Q: What does GGA-PBEsol give for the Mn$_{Ir}$ defect (4-fold site) in Ir$_{5}$VSc$_{2}$B$_{2}$ [P4/mbm, no. 127] (1/20 substitution)?
A: The density of states within about 0.4 eV of the Fermi level is 0.539 states/eV per atom, the spin polarisation near the Fermi level is 15.03 % and the largest spin moment on one atom is 0.427 μB.

Q: What does optB88-vdW give for the Nb$_{Ta}$ defect in tantalum disulphide (TaS$_{2}$) [R-3m, no. 166] (1/8 substitution)?
A: The density of states within about 0.4 eV of the Fermi level is 0.471 states/eV per atom.

Q: What does r2SCAN+rVV10 give for a vanadium dopant on a Mo site in MoW$_{4}$ [I4/m, no. 87] (1/5 substitution)?
A: The density of states within about 0.4 eV of the Fermi level is 0.451 states/eV per atom.

Q: What does HISS give for the Hf$_{Y}$ defect in Pd$_{6}$Y$_{2}$P$_{3}$ [P31m, no. 157] (1/6 substitution)?
A: The density of states within about 0.4 eV of the Fermi level is 0.366 states/eV per atom.